First-principles data

crystal & case & functional & remark & ⁶⁷Zn quadrupolar coupling constant C_Q [MHz] & electric field gradient asymmetry parameter \\
\hline
low-density amorphous InGaZnO4 (4.75 g/cm³) & Zn atom (with a share of the trapped electrons; neighbours O at 1.92 and 1.93 Å; nearest metal In at 2.51 Å; 4.99 Å from the defect) at interstitial H (charge -1; as a hydroxyl; nearest metals Ga at 2.4 Å, In at 2.5 Å, Zn at 2.7 Å, In at 2.9 Å and In at 3.0 Å) & LAK on r2SCAN geometries & such values missed their lab check; a learned potential made the glass; metals trap two of the electrons, and in HSE06 such forms are almost never as stable as charge +1 & 42.6 & 0.08 \\